Calculated properties

With SOGGA, we obtain for the point defect I_{Te} (site 3 of 3) in Cd4ZnSe2Te3 (C2) (1 of 9 replaced) a calculated widest gap near the Fermi level of 0.421 eV and a calculated gap between filled and empty levels of 0.000 eV.
Calculations on As substituting for Se (site 5 of 5) in In3Ga5Se5S3 (P3m1) (1 in 15) with HSE06+D3(BJ) (remark: doubtful: the cell isn't fully relaxed) yield a substitution energy of 2.25 eV.
With MACE-MPA-0 (machine-learned potential), we obtain for the point defect Au_{Fe} (next to 6 Ga and 3 U) in U3Fe2PtGa3 (P3) (1 of 6 replaced) a substitution energy of -0.38 eV.
Calculations on a neutral Te vacancy in CoTeBr (Cm) (36-atom cell, from the pure elements) with r2SCAN meta-GGA (remark: doubtful: it includes the strain energy of another functional's geometry) yield a formation energy of 1.57 eV.